According to r2SCAN meta-GGA, an O atom (bonded to 1 Ga and 3 Zn at 1.89 to 2.17 Å) in amorphous InGaZnO4 (defect-free, quenched sample 5) (remark: such values missed their lab check; a learned potential made the glass) has an oxygen-17 quadrupolar coupling C_Q of 4.48 MHz and an EFG asymmetry parameter η of 0.60. According to HSE06 hybrid DFT, F in place of O in the a-Al2O3 stack between TaN(001) electrodes, with an added 4.8 O/nm² (in a-Al2O3, 8.9 Å from the outermost atomic plane of the electrode at interface 1, coordinated by 3 Al, 8.0×10¹³ cm⁻²) (remark: one site in one model) has a q at E_F of the electrode of 1 e, a number of electrons transferred from the defect to the electrode (Bader) of 0.45, a shortest bond length of the F atom, to Al of 1.81 angstrom and a Q_Bader(F) of -0.94 e. At the r²SCAN-D4//ωB97X-D3(BJ) level, gaseous MoOCl(NEtMe) (name: chloro(ethylmethylamido)oxomolybdenum) (remark: not checked against measurements) shows a vertical electron detachment energy of the anion of 1.21 eV. At the DFT (PBEsol) level, Ti5CuSb3 (space group P6_3/mcm) (cell and coordinates from the r²SCAN meta-GGA) shows a ⟨v_F⟩ of 2.79 ×10⁵ m/s. According to HSE06 hybrid DFT, the silicon-oxygen pair (Si_In–O_i) in bixbyite In2O3 (charge +2, spin 1/2, on the In site with 6 O at a mean 2.19 Å, about C1 symmetry, nucleus: O with 1 O at 1.32 Å and 1 Si at 1.87 Å, part of the defect and with the most spin) (remark: the sign means little, as η is near 1) has a ¹⁷O nuclear quadrupole coupling e²Qq/h of -13.6 MHz and an EFG asymmetry parameter η of 0.95. According to LAK on r²SCAN geometries, GaN (P63mc) with O on 2.08% of the N sites (9.2×10²⁰ cm⁻³) (periodic array of neutral dopants, at the undoped r2SCAN lattice, no spin-orbit coupling) (remark: the same calculation in HSE06 missed its lab check) has a computed Δ(E_C − E_V) of the pristine host with the same density n of jellium-compensated electrons of -0.016 eV, an upward shift of the absorption onset energy (pristine host, same electron density, uniform neutralising background) of 1.277 eV, an optical effective mass m*_opt of the dopant-free host with as many extra electrons and a uniform neutralizing background of 0.419 m_e and a Drude plasma frequency of the pristine host with the same electron concentration and a uniform compensating background of 1.74 eV. According to r²SCAN ΔSCF on r²SCAN+rVV10 geometries, a surface Co atom (bonded to 2 H and 9 Co; 0.1 Å above the adsorbate-free surface's top heavy atom) beside reacted Si2H6 (split into H4Si2 (on Co) and 2 × H (on Co)) on uncovered (0001) face of cobalt (1.19 nm⁻² coverage) (remark: its lab check passed, but had no case like this; other products may be lower; about the mean of a spin-split line) has a ΔE_B(Co 2p3/2) relative to the substrate line of 0.01 eV, a Co 2p3/2 CLS in the initial-state approximation, relative to the substrate peak of 0.04 eV and a Co 2p3/2 core-level shift from the substrate line (final-state part only) of -0.03 eV. According to r²SCAN+rVV10, a free-standing ZrO2 slab (parent phase: tetragonal P42/nmc, orientation: (100), cation layers: 8) (ε_∥ = -1.5% (biaxial), both faces clean, (hkl) in the 3.6 × 3.6 × 5.2 Å setting) (remark: not checked against measurements; the film left that phase as it relaxed, and what it became depends on the search) has a mean surface M–(μ_3-O) bond distance of 2.14 angstrom and a mean Bader charge of 3-coordinate oxygen at the surface of -1.31 e. According to LC-ωPBE-D3(BJ)/SMD//B3LYP-D4 with no outer waters and a literature proton hydration energy, the acid dissociation [TiO(C2H4O2)(H2O)4]²⁺ ⇌ [TiO(C2H3O2)(H2O)4]⁺ + H⁺ in water (ligand, in any protonation state: acetate) (remark: the same calculation in ωB97M-V/SMD missed its lab check; the method's mean absolute error on like measurements is 4.1 log units) has a pKa (25 °C) of -4.3. At the HSE06 hybrid DFT level, F on C's site next to a vacancy of Si in 4H-SiC (space group P63mc) (in its lowest form at each charge) (remark: not checked against measurements) shows a charge-state +1 relaxation volume, Fermi level pinned to the valence band edge of 3.1 Å³, a relaxation volume in charge state +1 with the Fermi level at the conduction band minimum of 3.5 Å³, a slope of defect formation energy vs. (001) biaxial tensile strain, charge state +1, Fermi level at VBM of -98 meV/%, a dE_f/dε for uniaxial stress ∥ [100] (ε > 0 in tension, q = +1, E_F = E_VBM, min. over orientations) of -58 meV/% and a max ∂E_form/∂ε for [100] uniaxial stress, tension positive, maximum taken over orientations, charge state q = +1, ε_F = VBM of -1 meV/%. At the r²SCAN+rVV10 level, the reaction MoO2Cl2 → MoO2Cl* + Cl* at a full inhibitor layer of aniline (bound by aniline → aniline*; 1.8 per nm²) on clean (111) facet of Pt (1.67 nm² supercell) (remark: not checked against measurements) shows an adsorbed-product state energy with respect to the isolated reactants of -1.90 eV. At the r²SCAN+rVV10 level, a cluster of 3 titanium atoms on an octahedrally coordinated (1T) HfS2 monolayer (most favorable stacked or standing-up configuration) shows a r_min(Ti-Ti) within the cluster of 2.52 angstrom, a d_min(S_surf) of 2.32 angstrom, a q_B(cluster) of 2.05 e, a sum of the Hirshfeld spin moments of the cluster atoms of 2.6 Bohr magnetons and an adhesion energy relative to the free cluster frozen in its supported geometry (positive = bound) of 6.18 eV. At the r²SCAN+rVV10 level, the etch step (*O)SnF3 + HF(g) + H2O(g) → *OH + H2O(g) + SnF4(g) (HF breaking the last Sn-O back bond, with H2O as the proton's relay; once the site has reacted with 2 HF; Sn in place of the reacting Si atom; the site also has a dative bond to *OH) on α-cristobalite SiO2(101) with 4.9 single silanols per nm² (1.63 nm² cell) (remark: a lower adsorbed state, with the proton already passed, may exist; a proton is already shared or passed in the adsorbed state; the saddle covers only a later part of the step) shows a ΔE_ZPE, adsorbed reactant to TS of 0.00 eV. At the ωB97M-V//ωB97X-D3(BJ) level, the gas-phase dissociative electron attachment e⁻ + AlCl2(NMe3) → AlCl(NMe3) + Cl⁻ (remark: not checked against measurements) shows a thermochemical onset at 0 K of 0.03 eV. According to r2SCAN meta-GGA, Sr2Pb3 (space group P4/mbm) (cell and coordinates from the r²SCAN meta-GGA) has a ⟨v_F⟩ of 6.74 ×10⁵ m/s. According to LAK on r²SCAN geometries, an O atom (bonded to 2 Ga and 1 Zn; 2.94 Å from the defect) at an O vacancy (charge 0; the missing O was bonded to 3 Ga; nearest metals Ga at 1.4 Å, Ga at 1.7 Å, Ga at 2.1 Å, Ga at 3.5 Å and Ga at 3.5 Å) in amorphous 1:3:2 indium-gallium-zinc oxide (remark: such values missed their lab check; a learned potential made the glass) has an oxygen-17 quadrupolar coupling C_Q of 4.51 MHz.